DFT results

compound  symmetry  case  theory  remark  result
amorphous Y2O3 with one added Ni atom  -  q = -1, midgap Fermi level, mean over the most stable site in each supercell  PBEsol on r2SCAN geometries  not checked against measurements; a learned potential made the glass; charge or spin leaves the guest in some cells; the glass settled further in some cells; an electronic state is unsure  solution energy with bulk nickel as the reference state 2.80 eV; solution energy relative to a free Ni atom -2.66 eV
Al2Au  Fm-3m  Si on the Au site, Δμi ≤ 0 and vacancy E_f ≥ 0 as the only bounds on the rich limits, no limits from other compounds  optB86b-vdW on r2SCAN geometries  not checked against measurements  Si impurity formation energy in the Au-rich limit, referenced to bulk Si 1.48 eV; Si impurity formation energy in the Al-rich limit, referenced to bulk Si 0.16 eV
As2Se3 (amorphous)  -  one H2 molecule, lowest-energy interstitial site of one cell, centre 3.09 Å from the nearest pristine host atom, shortest contact with the host H···Se 2.98 Å  rev-vdW-DF2 on r2SCAN+rVV10 geometries  not checked against measurements; a learned potential made the glass  gas insertion energy E_ins (w.r.t. the free gas, negative for binding) -0.09 eV
IrSi  Pnma  Mo on the Si site, Δμi ≤ 0 and vacancy E_f ≥ 0 as the only bounds on the rich limits, no limits from other compounds  r2SCAN  not checked against measurements  Mo impurity formation energy in the Ir-rich limit, referenced to bulk Mo 1.05 eV; Mo impurity formation energy in the Si-rich limit, referenced to bulk Mo 2.52 eV
amorphous Ni60Nb40 with one added Ti atom  -  relaxed from the largest voids, site-averaged  RPBE on r2SCAN geometries  not checked against measurements; a learned potential made the glass  solution energy with bulk titanium as the reference state 0.10 eV; solution energy at the saddle point of the lowest-barrier hop, relative to bulk Ti 1.29 eV
TiB2  P6/mmm  vanadium at an interstitial site  optB86b-vdW on r2SCAN geometries  not checked against measurements; may not be converged with the cell's size  E_sol(V) vs. bulk V 9.61 eV
AlTiN2  I4_1/amd  P at an interstitial site, most stable, P-for-N kick-out, P surrounded by 3 Al + 3 Ti + 2 N, host N relaxed off lattice sites, reservoir P2(g)  r2SCAN  not checked against measurements; the small cell strains the interstitial, raising its energy  solution energy E_sol excluding zero-point energy 6.69 eV; solution energy E_sol including zero-point energy 6.76 eV
ZrC  Fm-3m  Ge on the Zr site  optB86b-vdW on r2SCAN geometries  not checked against measurements  heat of solution of germanium (references: bulk Ge and bulk Zr) 6.58 eV